Calculated properties

| compound | symmetry | system | theory | computed band gap E_g [eV] |
|---|---|---|---|---|
| Pd3In4 | C2/m | - | DFT (r2SCAN) | 0.00 |
| CuGa4AlTe8 | P-42m, #111 | +1.5% uniaxial deformation along [001] | DFT (r2SCAN) | 0.52 |
| C4H3RuO4P | Cc, #9 | - | HSE06+D3 | 4.30 |
| InGaSTe | Ima2 | at 3 GPa | DFT (PBEsol) | 0.00 |
| monoclinic Pt3Si | - | biaxially strained by +1.5% in the (001) plane | hybrid DFT (HSE06) | 0.00 |
| WTe3Se8 | R-3m, #166 | - | hybrid DFT (HSE06) | 0.00 |
| Ca4Nb2O9 | P63/m | - | LC-ωPBE | 11.31 |
| Ti2Ag3 | I4/mmm, #139 | - | HSEsol | 0.00 |